Calculated properties

Q: What does transition-state theory with Eckart tunneling on PW6B95-D3(BJ)//ωB97X-D3(BJ) give for the formation of CH₃Si(CH₃)₂SiClF₂ from SiCl(CH₃)₃ and SiF₂ via gas-phase insertion (remark: the same calculation in ωB97M-V missed its lab check on rates; may be far slower at low pressure)?
A: The log10 of the high-pressure-limit rate constant (cm³ molecule⁻¹ s⁻¹) at 100 °C is -23.4, the log10 of the high-pressure-limit rate constant (cm³ molecule⁻¹ s⁻¹) at 200 °C is -21.6, the log10 of the high-pressure-limit rate constant (cm³ molecule⁻¹ s⁻¹) at 300 °C is -20.4 and the log10 of the high-pressure-limit rate constant (cm³ molecule⁻¹ s⁻¹) at 400 °C is -19.5.

Q: What does transition-state theory with Eckart tunneling on PBE0-D3(BJ)//ωB97X-D3(BJ) give for the gas-phase proton-transfer reaction Si(CH₃)₄ + HI → SiI(CH₃)₃ + CH₄ (remark: the same calculation in ωB97M-V missed its lab check on rates)?
A: The log10 of the high-pressure-limit rate constant (cm³ molecule⁻¹ s⁻¹) at 100 °C is -30.1, the log10 of the high-pressure-limit rate constant (cm³ molecule⁻¹ s⁻¹) at 200 °C is -26.4, the log10 of the high-pressure-limit rate constant (cm³ molecule⁻¹ s⁻¹) at 300 °C is -24.0 and the log10 of the high-pressure-limit rate constant (cm³ molecule⁻¹ s⁻¹) at 400 °C is -22.3.

Q: What does transition-state theory with Eckart tunneling on CCSD(T)//ωB97X-D3(BJ) give for the exchange reaction WH₂(CH₃)₄(g) + SiH₄(g) → WH₃(CH₃)₃(g) + SiH₃CH₃(g) (remark: not checked against measurements; part of the path wasn't followed, so the barrier may be higher; its basis overbinds saddles with such heavy atoms, so the barrier is probably too low)?
A: The log10 of the high-pressure-limit rate constant (cm³ molecule⁻¹ s⁻¹) at 100 °C is -21.1, the log10 of the high-pressure-limit rate constant (cm³ molecule⁻¹ s⁻¹) at 200 °C is -19.7, the log10 of the high-pressure-limit rate constant (cm³ molecule⁻¹ s⁻¹) at 300 °C is -18.8 and the log10 of the high-pressure-limit rate constant (cm³ molecule⁻¹ s⁻¹) at 400 °C is -18.2.

Q: What does transition-state theory with Eckart tunneling on PW6B95-D3(BJ)//ωB97X-D3(BJ) give for the gas-phase proton-transfer reaction SiCl₂(OH)₂ + H₂O → SiCl(OH)₃ + HCl (remark: the same calculation in ωB97M-V missed its lab check on rates; part of the path wasn't followed, so the barrier may be higher)?
A: The log10 of the high-pressure-limit rate constant (cm³ molecule⁻¹ s⁻¹) at 100 °C is -21.9, the log10 of the high-pressure-limit rate constant (cm³ molecule⁻¹ s⁻¹) at 200 °C is -20.3, the log10 of the high-pressure-limit rate constant (cm³ molecule⁻¹ s⁻¹) at 300 °C is -19.3 and the log10 of the high-pressure-limit rate constant (cm³ molecule⁻¹ s⁻¹) at 400 °C is -18.5.

Q: What does transition-state theory with Eckart tunneling on r2SCAN-D4//ωB97X-D3(BJ) give for the exchange reaction Sn(CH₃)₄(g) + Zn(C₂H₅)₂(g) → Sn(C₂H₅)(CH₃)₃(g) + Zn(C₂H₅)(CH₃)(g) (remark: not checked against measurements)?
A: The log10 of the high-pressure-limit rate constant (cm³ molecule⁻¹ s⁻¹) at 100 °C is -31.9, the log10 of the high-pressure-limit rate constant (cm³ molecule⁻¹ s⁻¹) at 200 °C is -28.4, the log10 of the high-pressure-limit rate constant (cm³ molecule⁻¹ s⁻¹) at 300 °C is -26.1 and the log10 of the high-pressure-limit rate constant (cm³ molecule⁻¹ s⁻¹) at 400 °C is -24.4.

Task: estimate the transition-state theory with Eckart tunneling on r2SCAN-D4//ωB97X-D3(BJ) result for the gas-phase abstraction Pt(acac)2 + Cl → Pt(CH3C(O)CHC(CH2)O)(acac) + HCl (acac: acetylacetonate) (remark: not checked against measurements).
Answer: log10 of the high-pressure-limit rate constant (cm³ molecule⁻¹ s⁻¹) at 100 °C -9.4, log10 of the high-pressure-limit rate constant (cm³ molecule⁻¹ s⁻¹) at 200 °C -9.4, log10 of the high-pressure-limit rate constant (cm³ molecule⁻¹ s⁻¹) at 300 °C -9.3 and log10 of the high-pressure-limit rate constant (cm³ molecule⁻¹ s⁻¹) at 400 °C -9.3

Task: estimate the transition-state theory with Eckart tunneling on PBE0-D3(BJ)//ωB97X-D3(BJ) result for the gas-phase proton-transfer reaction WClF₅ + HCl → WCl₂F₄ + HF (remark: the same calculation in ωB97M-V missed its lab check on rates).
Answer: log10 of the high-pressure-limit rate constant (cm³ molecule⁻¹ s⁻¹) at 100 °C -27.3, log10 of the high-pressure-limit rate constant (cm³ molecule⁻¹ s⁻¹) at 200 °C -24.3, log10 of the high-pressure-limit rate constant (cm³ molecule⁻¹ s⁻¹) at 300 °C -22.3 and log10 of the high-pressure-limit rate constant (cm³ molecule⁻¹ s⁻¹) at 400 °C -20.9

Task: estimate the transition-state theory with Eckart tunneling on r2SCAN-D4//ωB97X-D3(BJ) result for the gas-phase protolysis Al(C2H5)3 + HBr → Al(C2H5)2Br + C2H6 (remark: the same calculation in ωB97M-V missed its lab check on rates; overstated, as the saddle lies below the reactants).
Answer: log10 of the high-pressure-limit rate constant (cm³ molecule⁻¹ s⁻¹) at 100 °C -10.5, log10 of the high-pressure-limit rate constant (cm³ molecule⁻¹ s⁻¹) at 200 °C -11.0, log10 of the high-pressure-limit rate constant (cm³ molecule⁻¹ s⁻¹) at 300 °C -11.4 and log10 of the high-pressure-limit rate constant (cm³ molecule⁻¹ s⁻¹) at 400 °C -11.6

Task: estimate the transition-state theory with Eckart tunneling on CCSD(T)//ωB97X-D3(BJ) result for the exchange reaction NbHCl₄(g) + SiH₄(g) → NbH₂Cl₃(g) + SiH₃Cl(g) (remark: not checked against measurements; its basis overbinds saddles with such heavy atoms, so the barrier is probably too low).
Answer: log10 of the high-pressure-limit rate constant (cm³ molecule⁻¹ s⁻¹) at 100 °C -25.5, log10 of the high-pressure-limit rate constant (cm³ molecule⁻¹ s⁻¹) at 200 °C -23.0, log10 of the high-pressure-limit rate constant (cm³ molecule⁻¹ s⁻¹) at 300 °C -21.3 and log10 of the high-pressure-limit rate constant (cm³ molecule⁻¹ s⁻¹) at 400 °C -20.1

Task: estimate the transition-state theory with Eckart tunneling on r2SCAN-D4//ωB97X-D3(BJ) result for the gas-phase ligand exchange Ti(CH3)CpCl2 + Al(CH3)3 → Ti(CH3)2CpCl + Al(CH3)2Cl (remark: not checked against measurements; overstated, as the saddle lies below the reactants).
Answer: log10 of the high-pressure-limit rate constant (cm³ molecule⁻¹ s⁻¹) at 100 °C -17.2, log10 of the high-pressure-limit rate constant (cm³ molecule⁻¹ s⁻¹) at 200 °C -16.9, log10 of the high-pressure-limit rate constant (cm³ molecule⁻¹ s⁻¹) at 300 °C -16.6 and log10 of the high-pressure-limit rate constant (cm³ molecule⁻¹ s⁻¹) at 400 °C -16.4

Task: estimate the transition-state theory with Eckart tunneling on PBE0-D3(BJ)//ωB97X-D3(BJ) result for the gas-phase protolysis SiCl3F + HCl → SiCl4 + HF (remark: the same calculation in ωB97M-V missed its lab check on rates).
Answer: log10 of the high-pressure-limit rate constant (cm³ molecule⁻¹ s⁻¹) at 100 °C -36.0, log10 of the high-pressure-limit rate constant (cm³ molecule⁻¹ s⁻¹) at 200 °C -31.2, log10 of the high-pressure-limit rate constant (cm³ molecule⁻¹ s⁻¹) at 300 °C -28.0 and log10 of the high-pressure-limit rate constant (cm³ molecule⁻¹ s⁻¹) at 400 °C -25.7

Q: What does transition-state theory with Eckart tunneling on ωB97M-V//ωB97X-D3(BJ) give for the gas-phase protolysis SiCl(CH3)3 + CH3SH → Si(CH3)3(SCH3) + HCl (remark: this method missed its lab check on rates)?
A: The log10 of the high-pressure-limit rate constant (cm³ molecule⁻¹ s⁻¹) at 100 °C is -34.4, the log10 of the high-pressure-limit rate constant (cm³ molecule⁻¹ s⁻¹) at 200 °C is -30.2, the log10 of the high-pressure-limit rate constant (cm³ molecule⁻¹ s⁻¹) at 300 °C is -27.5 and the log10 of the high-pressure-limit rate constant (cm³ molecule⁻¹ s⁻¹) at 400 °C is -25.5.

Q: What does transition-state theory with Eckart tunneling on ωB97M-V//ωB97X-D3(BJ) give for the gas-phase abstraction Ni(EtCp)2 + F → Ni(cyclo[C(CHCH3)CHCHCHCH])(EtCp) + HF (remark: not checked against measurements; in ωB97M-V at 300 °C it's limited by collisions, so only an upper bound; overstated, as the saddle lies below the reactants)?
A: The log10 of the high-pressure-limit rate constant (cm³ molecule⁻¹ s⁻¹) at 100 °C is -9.3, the log10 of the high-pressure-limit rate constant (cm³ molecule⁻¹ s⁻¹) at 200 °C is -9.2, the log10 of the high-pressure-limit rate constant (cm³ molecule⁻¹ s⁻¹) at 300 °C is -9.2 and the log10 of the high-pressure-limit rate constant (cm³ molecule⁻¹ s⁻¹) at 400 °C is -9.2.

Q: What does transition-state theory with Eckart tunneling on CCSD(T)//ωB97X-D3(BJ) give for the exchange reaction GeH₄(g) + Al(CH₃)₂Cl(g) → GeH₃Cl(g) + AlH(CH₃)₂(g) (remark: not checked against measurements; its basis overbinds saddles with such heavy atoms, so the barrier is probably too low)?
A: The log10 of the high-pressure-limit rate constant (cm³ molecule⁻¹ s⁻¹) at 100 °C is -29.0, the log10 of the high-pressure-limit rate constant (cm³ molecule⁻¹ s⁻¹) at 200 °C is -25.6, the log10 of the high-pressure-limit rate constant (cm³ molecule⁻¹ s⁻¹) at 300 °C is -23.4 and the log10 of the high-pressure-limit rate constant (cm³ molecule⁻¹ s⁻¹) at 400 °C is -21.9.

Task: estimate the transition-state theory with Eckart tunneling on PW6B95-D3(BJ)//ωB97X-D3(BJ) result for the gas-phase protolysis ZrCl4 + HBr → ZrBrCl3 + HCl (remark: the same calculation in ωB97M-V missed its lab check on rates).
Answer: log10 of the high-pressure-limit rate constant (cm³ molecule⁻¹ s⁻¹) at 100 °C -16.2, log10 of the high-pressure-limit rate constant (cm³ molecule⁻¹ s⁻¹) at 200 °C -15.4, log10 of the high-pressure-limit rate constant (cm³ molecule⁻¹ s⁻¹) at 300 °C -14.9 and log10 of the high-pressure-limit rate constant (cm³ molecule⁻¹ s⁻¹) at 400 °C -14.5

Task: estimate the transition-state theory with Eckart tunneling on ωB97M-V//ωB97X-D3(BJ) result for the exchange reaction Ti(C₂H₅)Cl₃(g) + Zn(C₂H₅)₂(g) → Ti(C₂H₅)₂Cl₂(g) + Zn(C₂H₅)Cl(g) (remark: not checked against measurements; a lower saddle may exist; overstated, as the saddle lies below the reactants).
Answer: log10 of the high-pressure-limit rate constant (cm³ molecule⁻¹ s⁻¹) at 100 °C -17.6, log10 of the high-pressure-limit rate constant (cm³ molecule⁻¹ s⁻¹) at 200 °C -17.4, log10 of the high-pressure-limit rate constant (cm³ molecule⁻¹ s⁻¹) at 300 °C -17.3 and log10 of the high-pressure-limit rate constant (cm³ molecule⁻¹ s⁻¹) at 400 °C -17.1

Task: estimate the transition-state theory with Eckart tunneling on r2SCAN-D4//ωB97X-D3(BJ) result for the gas-phase protolysis Pt(CH3)2CpI + HI → Pt(CH3)CpI2 + CH4 (remark: the same calculation in ωB97M-V missed its lab check on rates).
Answer: log10 of the high-pressure-limit rate constant (cm³ molecule⁻¹ s⁻¹) at 100 °C -26.9, log10 of the high-pressure-limit rate constant (cm³ molecule⁻¹ s⁻¹) at 200 °C -24.2, log10 of the high-pressure-limit rate constant (cm³ molecule⁻¹ s⁻¹) at 300 °C -22.4 and log10 of the high-pressure-limit rate constant (cm³ molecule⁻¹ s⁻¹) at 400 °C -21.1

Task: estimate the transition-state theory with Eckart tunneling on PBE0-D3(BJ)//ωB97X-D3(BJ) result for the gas-phase proton-transfer reaction Hf(CH₃O)₃(NH₂) + NH₃ → Hf(CH₃O)₂(NH₂)₂ + CH₃OH (remark: the same calculation in ωB97M-V missed its lab check on rates).
Answer: log10 of the high-pressure-limit rate constant (cm³ molecule⁻¹ s⁻¹) at 100 °C -18.7, log10 of the high-pressure-limit rate constant (cm³ molecule⁻¹ s⁻¹) at 200 °C -17.2, log10 of the high-pressure-limit rate constant (cm³ molecule⁻¹ s⁻¹) at 300 °C -16.5 and log10 of the high-pressure-limit rate constant (cm³ molecule⁻¹ s⁻¹) at 400 °C -16.0

Q: What does transition-state theory with Eckart tunneling on r2SCAN-D4//ωB97X-D3(BJ) give for the gas-phase abstraction Rh(EtCp)(cod) + CH3 → Rh(cyclo[C(CHCH3)CHCHCHCH])(cod) + CH4 (cod: 1,5-cyclooctadiene) (remark: not checked against measurements)?
A: The log10 of the high-pressure-limit rate constant (cm³ molecule⁻¹ s⁻¹) at 100 °C is -16.1, the log10 of the high-pressure-limit rate constant (cm³ molecule⁻¹ s⁻¹) at 200 °C is -15.6, the log10 of the high-pressure-limit rate constant (cm³ molecule⁻¹ s⁻¹) at 300 °C is -15.2 and the log10 of the high-pressure-limit rate constant (cm³ molecule⁻¹ s⁻¹) at 400 °C is -14.9.

Task: estimate the transition-state theory with Eckart tunneling on CCSD(T)//ωB97X-D3(BJ) result for the gas-phase proton-transfer reaction SiH₃N(CH₃)₂ + CH₃CH(CH₃)OH → SiH₃OCH(CH₃)₂ + HN(CH₃)₂ (remark: the same calculation in ωB97M-V missed its lab check on rates).
Answer: log10 of the high-pressure-limit rate constant (cm³ molecule⁻¹ s⁻¹) at 100 °C -23.4, log10 of the high-pressure-limit rate constant (cm³ molecule⁻¹ s⁻¹) at 200 °C -21.9, log10 of the high-pressure-limit rate constant (cm³ molecule⁻¹ s⁻¹) at 300 °C -20.8 and log10 of the high-pressure-limit rate constant (cm³ molecule⁻¹ s⁻¹) at 400 °C -20.1

Q: What does transition-state theory with Eckart tunneling on r2SCAN-D4//ωB97X-D3(BJ) give for the gas-phase ligand exchange MoOCl4 + In(CH3)3 → MoO(CH3)Cl3 + In(CH3)2Cl (remark: not checked against measurements; part of the path wasn't followed, so the barrier may be higher; overstated, as the saddle lies below the reactants)?
A: The log10 of the high-pressure-limit rate constant (cm³ molecule⁻¹ s⁻¹) at 100 °C is -14.5, the log10 of the high-pressure-limit rate constant (cm³ molecule⁻¹ s⁻¹) at 200 °C is -14.8, the log10 of the high-pressure-limit rate constant (cm³ molecule⁻¹ s⁻¹) at 300 °C is -15.0 and the log10 of the high-pressure-limit rate constant (cm³ molecule⁻¹ s⁻¹) at 400 °C is -15.1.

Task: estimate the transition-state theory with Eckart tunneling on PBE0-D3(BJ)//ωB97X-D3(BJ) result for the gas-phase proton-transfer reaction GeH₂(OCH₃)₂ + CH₃OH → GeH(OCH₃)₃ + H₂ (remark: the same calculation in ωB97M-V missed its lab check on rates).
Answer: log10 of the high-pressure-limit rate constant (cm³ molecule⁻¹ s⁻¹) at 100 °C -32.6, log10 of the high-pressure-limit rate constant (cm³ molecule⁻¹ s⁻¹) at 200 °C -28.9, log10 of the high-pressure-limit rate constant (cm³ molecule⁻¹ s⁻¹) at 300 °C -26.4 and log10 of the high-pressure-limit rate constant (cm³ molecule⁻¹ s⁻¹) at 400 °C -24.6

Q: What does transition-state theory with Eckart tunneling on PBE0-D3(BJ)//ωB97X-D3(BJ) give for the gas-phase oxidative addition of SiH₂Cl₂ to IrCl(CO)₃ to form Ir(SiH₂Cl)Cl₂(CO)₃ (remark: the same calculation in ωB97M-V missed its lab check on rates; may be far slower at low pressure)?
A: The log10 of the high-pressure-limit rate constant (cm³ molecule⁻¹ s⁻¹) at 100 °C is -29.2, the log10 of the high-pressure-limit rate constant (cm³ molecule⁻¹ s⁻¹) at 200 °C is -26.3, the log10 of the high-pressure-limit rate constant (cm³ molecule⁻¹ s⁻¹) at 300 °C is -24.3 and the log10 of the high-pressure-limit rate constant (cm³ molecule⁻¹ s⁻¹) at 400 °C is -23.0.

Q: What does transition-state theory with Eckart tunneling on ωB97M-V//ωB97X-D3(BJ) give for In(CH₃)₃ + NH₂ → In(CH₂)(CH₃)₂ + NH₃ (abstraction, gas phase)?
A: The log10 of the high-pressure-limit rate constant (cm³ molecule⁻¹ s⁻¹) at 100 °C is -16.5, the log10 of the high-pressure-limit rate constant (cm³ molecule⁻¹ s⁻¹) at 200 °C is -16.0, the log10 of the high-pressure-limit rate constant (cm³ molecule⁻¹ s⁻¹) at 300 °C is -15.6 and the log10 of the high-pressure-limit rate constant (cm³ molecule⁻¹ s⁻¹) at 400 °C is -15.3.